First-principles data

With DFT-r2SCAN, we obtain for the random-alloy phase of AgGaxAl1−xO2 (x = 0.733) [R-3m] an alloy formation energy relative to the end members of 3.7 meV atom⁻¹, a regular-solution interaction parameter of 0.075 eV per shared site, a calculated density of 7.03 g/cm³ and a deviation from Vegard's law, (V − V_Vegard)/V_Vegard of 0.0 %.

Calculations on the random-alloy phase of Ni1−xAlx (x = 0.254) [Fm-3m] with DFT-r2SCAN yield an alloy formation energy relative to the end members of -294.6 meV atom⁻¹, a regular-solution interaction parameter of -1.555 eV per shared site, a net spin moment ms of 0.24 μ_B/atom, a calculated density of 7.54 g/cm³ and a deviation from Vegard's law, (V − V_Vegard)/V_Vegard of -5.1 %.

With DFT-HSE06, we obtain for Va_O in tetragonal TiSr2O3F2 [P4/nmm] (site 4f at 0.75 0.25 0.29) (remark: further charges may be stable) a charge-state transition level (2+/1+) referenced to the VBM of 2.63 eV, a charge-state transition level (2+/1+) under the CBM of 1.33 eV, a charge-state transition level (1+/0) referenced to the VBM of 3.29 eV and a charge-state transition level (1+/0) under the CBM of 0.67 eV.

Calculations on neutral Va_Cu in orthorhombic copper(I) oxide (Cu2O) [Cmcm] (site 4c at 0 0.31 0.25, Cu-rich) with DFT-r2SCAN yield a formation enthalpy of 0.13 eV.